Computed values

Calculations on a monoclinic La₂ScTiO₆(010) slab in P2₁/c (11.3 Å thick film) with DFT (r2SCAN) yield a net magnetic moment μ of 0.10 μ_B/atom.
With DFT (r2SCAN), we obtain for orthorhombic Al₅N₂PSb₂ in Imm2 a N(E) within ~0.4 eV of EF of 0.195 states/eV per atom.
Calculations on hexagonal Hf₂TiAl₃ in P6₃/mmc with hybrid DFT (HSE06) yield a theoretical band gap Eg of 0.00 eV.
Calculations on rhombohedral RbNbCl₆ in R3̄ with DFT (r2SCAN) yield an elastic modulus C44 of 7.94 GPa, a Poisson's ratio (Hill) of 0.263, a polycrystalline P-wave velocity of 2.813 km/s, a polycrystalline shear wave velocity of 1.595 km/s and an elastic Debye temperature θD of 174.5 K.